M'-lutetium tantalate (P2/c) by r²SCAN+U → bulk modulus 135 GPa